Simulation summary

amorphous form of InGaZnO4, O atom (bonded to 2 In, 1 Ga and 1 Zn; 2.37 Å from the defect) at an O vacancy holding one H (charge -1; as H on metal; the missing O was bonded to 1 In, 2 Ga and 1 Zn; nearest metals Ga at 2.0 Å, Zn at 2.0 Å, Ga at 2.2 Å, In at 2.4 Å and Zn at 3.3 Å) by HSE06 on r2SCAN geometries (remark: such values missed their lab check; a learned potential made the glass; it may ionize in a larger cell; metals trap two of the electrons, and in HSE06 such forms are almost never as stable as charge +1) → nuclear quadrupole coupling constant C_Q of ¹⁷O -5.02 MHz
B2 IrSc in Pm-3m, after r2SCAN structural relaxation by hybrid DFT (HSE06) → Fermi velocity averaged over the Fermi surface 7.96 ×10⁵ m/s
gaseous Ru(CO)(PF3)⁻, doublet, anion of: carbonyl(trifluorophosphine)ruthenium by ωB97X-D3(BJ) → net Hirshfeld charge on the Ru atom -0.09 e, Hirshfeld charge on the CO ligand -0.40 e, Hirshfeld charge on coordinated phosphorus trifluoride -0.51 e, Hirshfeld spin on Ru 1.01, Hirshfeld spin population on the carbonyl ligand 0.01, Hirshfeld spin population on the trifluorophosphine ligand -0.02
cubic Y2O3 in Ia-3, interstitial Cl by r2SCAN with HSE06 band edges + a polaron self-interaction correction (remark: a lower state may be missing; the guest may have taken a host atom's site; a charge may not be stable) → ZPL of the conduction-band-to-defect transition (initial charge state 0) 3.97 eV, relaxation energy E_rel (electron capture, initial charge 0) 1.43 eV, ⟨ħω⟩ (e⁻ capture, initial q = 0) 62 meV, lower bound on the HR factor for electron capture at charge 0 23.3, classical barrier for nonradiative electron capture in the 0 charge state 1.12 eV, spectral width of the emission at T = 300 K (e⁻ capture, initial q = 0) 0.77 eV
the gas-phase dissociative electron attachment e⁻ + SiHFI → SiHI⁻ + F by PBE0-D3(BJ)//ωB97X-D3(BJ) (remark: not checked against measurements) → minimum energy thermochemically required for the reaction at 0 K 3.45 eV
interstitial molecular O2 in amorphous In-Ga-Zn-O with In:Ga:Zn of 2:1:2, at a site next to a void, relaxing in charge state 0 to triplet O2 with one O–In bond of 2.57 Å and the other O not bonded to any metal, Fermi level at the CBM, relative to O2 gas by HSE06 (relaxed in HSE06) (remark: a learned potential made the glass; not checked against measurements, and a related check on crystals missed; without dispersion; one site in one model) → formation energy in charge state 0 0.92 eV, formation energy in charge state -1 0.13 eV, formation energy in charge state -2 -0.20 eV
loss of CH3* from Al(CH3)* to leave Al* on the Co(0001) facet by optB88-vdW//rev-vdW-DF2 (remark: the same calculation in rev-vdW-DF2 missed its lab check) → ETS − EIS, with the adsorbed reactant as initial state 1.25 eV
amorphous SiO2 with 4.1 OH/nm², reaction Ru(PhEt)(Et-chd) → Ru(PhEt)* + Et-chd (Ru(PhEt)(Et-chd) = (1-ethyl-1,4-cyclohexadiene)(ethylbenzene)ruthenium) at a full inhibitor layer of butylphosphonic acid (bound by BuPO3H2 + OH* → PC4H10O3* + H2O; 3.4 per nm²), in-plane cell area 1.45 nm², pressure of the gas 10 Pa by transition-state theory on rev-vdW-DF2//r2SCAN+rVV10 (remark: not checked against measurements; a spectator ligand has slipped on or left its metal; from a constrained structure, not a true saddle; one patch of a glass that a learned potential made; the constraint may raise the top; the slab has a lower form; the true top may be higher; with estimated vibrations) → log10 of the net turnover frequency in s⁻¹ at 150 °C, neglecting competing reactions -48.1, log10 of the net turnover frequency in s⁻¹ at 250 °C, neglecting competing reactions -39.3, log10 of the net turnover frequency in s⁻¹ at 350 °C, neglecting competing reactions -33.3
bare Pt(111), reaction HfCl4 → HfCl3* + Cl* at a full inhibitor layer of 3-hexyne (bound by hexyne → C6H9* + ½ H2; 3.0 per nm²), less one molecule per cell,, 1.67 nm² cell, gas at 10 Pa by transition-state theory on optB88-vdW//r2SCAN+rVV10 (remark: not checked against measurements; the product can fall back, so it assumes a further step that takes 1 s; with estimated vibrations) → log10 of the net turnover frequency in s⁻¹ at 150 °C, neglecting competing reactions -4.0, log10 of the net turnover frequency in s⁻¹ at 250 °C, neglecting competing reactions -5.0, log10 of the net turnover frequency in s⁻¹ at 350 °C, neglecting competing reactions -6.2
baddeleyite-type hafnium dioxide, silicon replacing hafnium (SiHf), charge -1, spin 1/2, about C1 symmetry, nucleus: Si with 3 O at 1.67 to 1.70 Å, part of the defect and with the most spin by hybrid DFT (HSE06) → spin-up minus spin-down electron count in the atom's Voronoi cell 0.612 electrons, s-orbital spin population in the atom's PAW sphere 0.187 electrons, local p-channel spin population (PAW-sphere projection) 0.175 electrons, d-orbital spin population in the atom's PAW sphere 0.006 electrons
the reaction CO* → C* + O* on Ru(0001) precovered with 5.9 CO per nm², 1.02 nm² cell by harmonic transition-state theory on RPBE//rev-vdW-DF2 → log₁₀ of the forward rate constant kf (s⁻¹) at 200 °C -13.1, log₁₀ of the forward rate constant kf (s⁻¹) at 300 °C -8.7, log₁₀ of the forward rate constant kf (s⁻¹) at 400 °C -5.6, log10 of the backward rate constant in site⁻¹ s⁻¹ at 300 °C and unit coverages -4.4
the gas-phase reaction Al(GeH3)Cl2 → AlCl2 + GeH3 by a collision-limit estimate on ωB97M-V//PBE0-D3(BJ) (remark: not checked against measurements) → log₁₀ of the upper-bound high-pressure-limit rate coefficient in s⁻¹ at 200 °C -14.7, log₁₀ of the upper-bound high-pressure-limit rate coefficient in s⁻¹ at 300 °C -9.1, log₁₀ of the upper-bound high-pressure-limit rate coefficient in s⁻¹ at 400 °C -5.3
loss of one O atom from adsorbed HCO to the W(110) surface, leaving CH* and O* by optB88-vdW//rev-vdW-DF2 (remark: the same calculation in rev-vdW-DF2 missed its lab check) → ETS − EIS, with the adsorbed reactant as initial state 0.15 eV
CHC adsorbed on Si-terminated ZrSi2(021) (axes c < a < b) by rev-vdW-DF2 (remark: this method missed its lab check) → formation energy ΔEf with respect to gaseous CH4 and H2 2.72 eV
L10 PtZn in P4/mmm by DFT-PBEsol (remark: not checked against measurements) → ballistic conductance per unit area across the (001) plane 0.875 ×10¹⁵ S/m², ballistic conductance per unit area across the (100) plane 0.672 ×10¹⁵ S/m², ballistic conductance per unit area across the (110) plane 0.619 ×10¹⁵ S/m², ballistic conductance per unit area across the (101) plane 0.731 ×10¹⁵ S/m², ballistic conductance per unit area across the (111) plane 0.688 ×10¹⁵ S/m², mean ballistic G/A, averaged over all planes 0.716 ×10¹⁵ S/m²
Si(111), with one H on each top Si atom, recoil ejection of H from the surface, kick along the outward normal to the H atom, which has 1 H-Si bond to the surface and is outermost, 1.15 nm² cell at 0 K by RPBE on r2SCAN geometries (remark: the same calculation in r2SCAN missed its lab check on differences between elements' cohesive energies) → energy to remove a neutral H atom to infinity without relaxation 3.36 eV